Computed values

α-quartz SiO2 [P3221], B on Si's site next to interstitial Cu, charge +1, spin 1/2, about C1 symmetry, nucleus: B with 4 O at 1.39 to 1.59 Å and 1 Cu at 2.53 Å, part of the defect, 2.53 Å from the atom with the most spin by HSE06 (remark: in a test radical the isotropic part was over 25% off the all-electron value) => principal ¹¹B hyperfine coupling constant of smallest magnitude 0.10 MHz, intermediate-magnitude principal value of A(¹¹B) -3.19 MHz, largest-magnitude principal value of A(¹¹B) -4.40 MHz, core spin-polarisation contribution to the ¹¹B Fermi contact term 0.18 MHz
BN [F-43m], interstitial B, charge +2, spin 1/2, about C3v symmetry, nucleus: B with 3 N at 1.48 Å and 3 B at 1.72 Å, part of the defect and with the most spin by HSE06 (remark: this charge is never the stable one; in a test radical the isotropic part was over 25% off the all-electron value) => principal ¹¹B hyperfine coupling constant of smallest magnitude 7.79 MHz, intermediate-magnitude principal value of A(¹¹B) 7.79 MHz, largest-magnitude principal value of A(¹¹B) 165 MHz, core spin-polarisation contribution to the ¹¹B Fermi contact term -82.7 MHz
diamond-cubic Ge [Fd-3m], B on Ge's site next to a vacancy of Ge, at the measured lattice, charge 0, spin 1/2, about Cs symmetry, nucleus: B with 3 Ge at 2.08 Å, part of the defect, 4.39 Å from the atom with the most spin by HSE06 (remark: sensitive to the k-mesh; in a test radical the isotropic part was over 25% off the all-electron value) => principal ¹¹B hyperfine coupling constant of smallest magnitude 1.23 MHz, intermediate-magnitude principal value of A(¹¹B) 1.24 MHz, largest-magnitude principal value of A(¹¹B) 2.00 MHz, core spin-polarisation contribution to the ¹¹B Fermi contact term 0.01 MHz